Crystal	Space group	System	Method	Remark	Result
CH2NH(ads) → CH2(ads) + NH(ads) on mixed-terminated (Al/Ni) NiAl(110)	-	-	RPBE//rev-vdW-DF2	-	energy barrier for the surface reaction from the adsorbed initial state 1.06 eV; TS energy vs. gas-phase reactant 0.69 eV
bare Cu(111)	-	C atom (in C6H6N; bonded to H and 2 C; one of 4 alike) of the adsorbed product of the step aniline → NHPh* + H* (aniline dissociates at a bond to H), coverage 1.14 per nm²	RPBE ΔSCF on r2SCAN+rVV10 geometries	its lab check passed, but had no case like this; the product may have lower forms	carbon 1s electron binding energy below the Fermi level after calibration against a single experimental peak 284.15 eV
amorphous TiO2 with 4.1 OH per nm²	-	tetraisopropoxohafnium adsorbed, 1.46 nm² cell	transition-state theory on ωB97M-V//r2SCAN+rVV10	not checked against measurements; one patch of a glass that a learned potential made	kB T² d ln k_des/dT for molecular desorption at 250 °C 2.97 eV; 150 °C rate constant for desorption as the intact molecule, as log10(k/s⁻¹) -11.9; 250 °C rate constant for desorption as the intact molecule, as log10(k/s⁻¹) -5.1; 350 °C rate constant for desorption as the intact molecule, as log10(k/s⁻¹) -0.5; 450 °C rate constant for desorption as the intact molecule, as log10(k/s⁻¹) 2.7
O interstitial near the amorphous HfO2/amorphous InGaZn4O7 interface	-	1.2 Å into the amorphous HfO2 from interface 1, bonded to 2 O at charge +2, bonded to 2 Hf + 1 Zn at charge -2, Fermi level at the VBM of amorphous InGaZn4O7, against O2 molecules	DFT-r2SCAN	one site in one model; not checked against measurements	formation energy (q = +1) 0.64 eV
amorphous SiO2 surface bearing 4.1 OH groups per nm²	-	reaction C6H4N3* + H* → benzotriazole at a full inhibitor layer of benzotriazole (bound by benzotriazole + OH* → C6H4N3* + H2O; 2.1 per nm²), 1.45 nm² cell	ωB97M-V//r2SCAN+rVV10	r2SCAN+rVV10 missed its lab check on layers' densities and losses; one patch of a glass that a learned potential made; the slab has a lower form	reaction energy excluding product desorption 1.64 eV; E_rxn, separated final state 2.63 eV; byproduct desorption energy, E_des 0.99 eV
cubic Rh	Fm-3m, no. 225	free-standing 1.14 nm thick (100) film, 6 atomic layers, with 6.9 O atoms/nm² adsorbed in an ordered layer on the top face, 300 K, current along [011]	RPBE on rescaled r2SCAN geometries	not checked against measurements	Sharvin conductance per unit width 19.0 G₀/nm; ballistic conductance per unit cross-sectional area 1.27 ×10¹⁵ S/m²; Sharvin conductance per unit area relative to the bulk value 0.564; bulk-normalized conductivity (CRTA, same τ as bulk) 0.357; ballistic conductance relative to the clean film along the same crystal direction 0.708
Pd5TlP	P4/mmm	r2SCAN structure	r2SCAN + spin-orbit coupling + Boltzmann transport with a constant mean free path	not checked against measurements	orbital magnetoresistance with the field perpendicular to the current (three-axis average, field × mean free path = 100 T nm) 0.96 %; orbital magnetoresistance with the field perpendicular to the current (three-axis average, field × mean free path = 1000 T nm) 39 %; longitudinal orbital magnetoresistance Δρ/ρ at Bℓ = 100 T nm, averaged over three axes 0.26 %; longitudinal orbital magnetoresistance Δρ/ρ at Bℓ = 1000 T nm, averaged over three axes 10 %
Cl in place of one Ir atom 4.4 Å below the Ir(111) surface	-	-	r2SCAN+rVV10 on rescaled rev-vdW-DF2 geometries	the same calculation in rev-vdW-DF2 missed its lab check on pure metals	Cl-for-Ir substitutional energy with μ(Cl) = E(HCl, gas) − ½E(H2, gas) and μ(Ir) = E(solid Ir) per atom 5.21 eV
amorphous oxide with a metal composition of In:Ga:Zn = 5:1:6	-	O atom (bonded to 1 In and 3 Zn; to 2 In and 2 Zn without the defect; 3.14 Å from the defect) at an O vacancy holding one H (charge -1; as H on metal; the missing O was bonded to 2 In and 2 Zn; nearest metals In at 1.6 Å, In at 1.9 Å, In at 2.5 Å, Zn at 2.5 Å and Zn at 2.8 Å)	HSE06 on r2SCAN geometries	such values missed their lab check; a learned potential made the glass; it may ionize in a larger cell; metals trap two of the electrons, and in HSE06 such forms are almost never as stable as charge +1; includes a lasting rearrangement of the glass	C_Q(¹⁷O) -1.81 MHz
zinc blende GaAs	-	-	DFT-r2SCAN	-	onsite force constant Φii of the gallium atom along any direction 9.6 eV/Å²
fluorine incorporated in place of oxygen in an amorphous oxide of In, Ga and Zn in the atomic ratio 5:1:3	-	at an O site originally bonded to Ga at 1.88 Å, In at 2.16 Å, In at 2.18 Å, In at 2.23 Å	DFT-HSE06	a learned potential made the glass; not checked against measurements; one site in one model; includes a lasting rearrangement of the glass	(-1/+1) defect level below the bottom of the conduction band -0.94 eV
cyclo[CCCH2CH2CCCH2CH]* → CCH2CH2CCCH2CHC* on Ru(0001)	-	-	harmonic transition-state theory on r2SCAN+rVV10//rev-vdW-DF2	the same calculation in rev-vdW-DF2 missed its lab check on barriers	lg(k_fwd/s⁻¹) at 200 °C 8.5; lg(k_fwd/s⁻¹) at 300 °C 9.3; lg(k_fwd/s⁻¹) at 400 °C 9.8; common logarithm of the rate constant of the back reaction in s⁻¹ at 300 °C -0.2
Li-for-Al substitution at the (10-10) 180° domain wall of wurtzite-structure AlN	-	the zigzag inversion boundary IDB*, charge -2, one defect per 93 Å² of wall, wall moving held flat	LDA on r2SCAN+rVV10 geometries	not checked against measurements	domain-wall motion barrier without the defect, for the same wall area 2.976 eV
gas-phase dissociative ionization e⁻ + AuMe(NH3) → Au(NH3) + CH3⁺ + 2 e⁻	-	-	r2SCAN-D4//ωB97X-D3(BJ)	not checked against measurements	thermodynamic threshold (T = 0 K) 13.40 eV
Si(111) with one F on each top Si atom	-	etch step F2(g) → F (on a further Si) + F (on its neighbour Si and a further Si), with the surface's Si-Si parted (the first reaction of F2 near the Si-Si back bond of (*Si)2SiF2; once the site has reacted with 1 F2), 1.15 nm² cell	transition-state theory on RPBE//r2SCAN+rVV10	r2SCAN+rVV10 missed its lab check on barriers; a lower path may exist; an adsorbed atom starts beneath the surface; another bond may react more easily	log10(rate/s⁻¹) per free site, from the gas at 1 Torr and 25 °C -4.1; log10(rate/s⁻¹) per free site, from the gas at 1 Torr and 250 °C -0.8; log10(rate/s⁻¹) per free site, from the gas at 1 Torr and 600 °C 1.1
amorphous Ga-Zn oxide (Ga:Zn = 1:2)	-	Zn atom (neighbours O at 1.93, 1.99 and 2.01 Å; nearest metal Zn at 2.69 Å; 2.11 Å from the defect) at an O vacancy holding one H (charge 0; as H on metal; the missing O was bonded to 1 Ga and 2 Zn; nearest metals Ga at 1.8 Å, Zn at 1.9 Å, Zn at 2.1 Å, Zn at 3.0 Å and Ga at 3.4 Å)	HSE06 on r2SCAN geometries	not checked against measurements; a learned potential made the glass; the isotropic part lacks core polarization; this form is never the stable one in HSE06	isotropic value of the ⁶⁷Zn hyperfine A tensor 120 MHz; ⁶⁷Zn hyperfine tensor eigenvalue closest to zero 108 MHz; intermediate-magnitude ⁶⁷Zn A-tensor principal component 113 MHz; ⁶⁷Zn HFC tensor principal value of greatest magnitude 139 MHz
the reaction Mo(CH2CHCH2)4(g) + 12 O2(g) → Mo(s) + 12 CO2(g) + 10 H2(g)	-	-	ωB97M-V with measured sublimation enthalpies	this method missed its lab check	enthalpy change of the reaction at 298 K -51.31 eV
amorphous InGaZnO4	-	O atom (bonded to 2 Ga and 1 Zn; 3.16 Å from the defect) at an O vacancy (charge +2; the missing O was bonded to 1 Ga and 2 Zn; nearest metals Zn at 2.6 Å, Zn at 2.8 Å, Zn at 2.9 Å, Ga at 2.9 Å and Ga at 3.5 Å)	DFT-r2SCAN	such values missed their lab check; a learned potential made the glass	C_Q(¹⁷O) 5.89 MHz; asymmetry parameter of the nuclear quadrupole interaction 0.44
orthorhombic Co5B16	Pmma, no. 51	-	rev-vdW-DF2	not checked against measurements	enthalpy of formation -0.17 eV per atom
gaseous BF3(thf)	-	name: trifluoro(tetrahydrofuran)boron	B2GP-PLYP-D3(BJ)//ωB97X-D3(BJ)	not checked against measurements	vertical ionisation energy (VIE) 11.75 eV; adiabatic ionization potential (cation consists of loosely bound fragments) 9.86 eV
cubic W	Im-3m, no. 229	P trapped at a vacancy	DFT-r2SCAN	not checked against measurements	base-10 logarithm of the number of vacancies per host atom needed to bind half of the phosphorus atoms at 100 °C -108.4; base-10 logarithm of the number of vacancies per host atom needed to bind half of the phosphorus atoms at 400 °C -60.6; base-10 logarithm of the number of vacancies per host atom needed to bind half of the phosphorus atoms at 800 °C -38.4
IrCl(CO)3(a) + SiH3(a) → Ir(CO)3(a) + SiH3Cl(a) step at the silicon-terminated (011) plane of IrSi (indexed with b < a < c)	-	-	rev-vdW-DF2	this method puts whole depositions too far uphill	reaction energy with each species adsorbed separately 0.76 eV
amorphous Al2O3 surface bearing 7.2 OH groups per nm²	-	Mo(C6H6)2 adsorbed, 1.11 nm² cell	transition-state theory on optB88-vdW//r2SCAN+rVV10	not checked against measurements; a structure isn't fully relaxed; one patch of a glass that a learned potential made; the slab has a lower form	kB T² d ln k_des/dT for molecular desorption at 250 °C 0.92 eV; 150 °C rate constant for desorption as the intact molecule, as log10(k/s⁻¹) 5.5; 250 °C rate constant for desorption as the intact molecule, as log10(k/s⁻¹) 7.6; 350 °C rate constant for desorption as the intact molecule, as log10(k/s⁻¹) 9.0; 450 °C rate constant for desorption as the intact molecule, as log10(k/s⁻¹) 10.0
tetragonal (P42/nmc) HfO2 with Al on 12.5% of the cation sites, Ti on 6.25% of the cation sites and compensating vacancies on 3.12% of the O sites	-	stress-free, one quasi-random Hf26Al4Ti2O62 cell	r2SCAN+rVV10	not checked against measurements; the tetragonal cell is distorted, and is tetragonal only on average	arithmetic mean of the Voigt and Reuss bulk moduli 187 GPa; Hill-averaged shear modulus 74 GPa
gas-phase protolytic ligand exchange between WCl6 and (CH3)2NNH2 forming W(CH3N(CH3)NH)Cl5 and HCl	-	-	ωB97M-V//ωB97X-D3(BJ)	-	Eckart transmission coefficient for the highest-energy transition state at 100 °C 1; Eckart transmission coefficient for the highest-energy transition state at 200 °C 1; Eckart transmission coefficient for the highest-energy transition state at 300 °C 1; Eckart transmission coefficient for the highest-energy transition state at 400 °C 1
m-phase HfO2 with P21/c symmetry	-	clamped to the polar phase's (001) plane at +2% biaxial strain, in its own lowest orientation	HSE06 on r2SCAN+rVV10 geometries	not checked against measurements	calculated electronic band gap 5.71 eV
wurtzite GaN with Ge on 12.5% of the cation sites and compensating vacancies on 4.17% of the cation sites	-	stress-free, one quasi-random Ga40Ge6N48 cell	r2SCAN+rVV10	-	average effective coordination number of Ga 4.0; mean bond distance of Ga to its bonded neighbours 1.940 Å; average effective coordination number of Ge 3.8; mean bond distance of Ge to its bonded neighbours 1.864 Å; average effective coordination number of N 3.8; mean bond distance of N to its bonded neighbours 1.928 Å
amorphous oxide with a metal composition of In:Ga:Zn = 3:1:1	-	O atom (bonded to 2 In and 2 Zn; 3.27 Å from the defect) at interstitial H (charge +1; as a hydroxyl; nearest metals Ga at 2.4 Å, Zn at 2.7 Å, Zn at 2.8 Å, Zn at 2.9 Å and Ga at 3.0 Å)	LAK on r2SCAN geometries	such values missed their lab check; a learned potential made the glass	C_Q(¹⁷O) -2.09 MHz
HfO2 on InGaZnO4 (both amorphous)	-	In atom (bonded to 5 O at 2.04 to 2.26 Å; 1.4 Å into the amorphous InGaZnO4 from the interface) in a stack	PBEsol ΔSCF on HSE06 geometries	atoms' shifts narrowly missed their lab check; one small model of the interface	In 3d chemical shift from the average binding energy in the bulk-like region of the amorphous InGaZnO4 -0.20 eV; In 3d BE shift due to initial-state effects, relative to the average BE inside the a-InGaZnO4 layer -0.26 eV; final-state contribution to the In 3d core-level shift relative to the mean line inside the amorphous InGaZnO4 0.06 eV
amorphous In-Ga-Zn oxide (In:Ga:Zn = 1:3:6)	-	H atom (of a hydroxyl; nearest O at 0.976 and 2.18 Å; its O has Zn at 2.02 Å (which has 5 O), Zn at 2.08 Å (4 O), In at 2.41 Å (3 O)) at interstitial H (charge -1; as a hydroxyl; nearest metals Zn at 2.4 Å, Zn at 2.4 Å, In at 2.6 Å, Zn at 2.7 Å and Zn at 2.7 Å)	HSE06 on r2SCAN geometries	such values missed their lab check, which had only other elements; a learned potential made the glass; metals trap two of the electrons, and in HSE06 such forms are almost never as stable as charge +1	²H C_Q 0.269 MHz; asymmetry parameter of the nuclear quadrupole interaction 0.03
hydrolysis of the Ge–Te bond in the GeTe cluster model GeH2(OH)-TeGeH3 by H2O in aqueous solution	-	3 further explicit waters, in pure water, direct path with no adduct	ωB97M-V/C-PCM//B3LYP-D4	this method missed its lab check; the change with temperature is unreliable	log10 k (Eyring, per bond, k in s⁻¹, 80 °C, pure water) 1.0; log10 k (Eyring, per bond, k in s⁻¹, 160 °C, pure water) 1.6
amorphous SiO2 between TaN(001) electrodes with 4.0 more O per nm²	-	Si atom (bonded to 4 O at 1.60 to 1.63 Å; 5.4 Å into the amorphous SiO2 from the electrode's outer plane) in a stack	r2SCAN ΔSCF	atoms' shifts narrowly missed their lab check; one small model of the interface; the oxide's binding energies are probably too high	Si 2p CEBE (zero at EF, scale calibrated to one measured line) 103.49 eV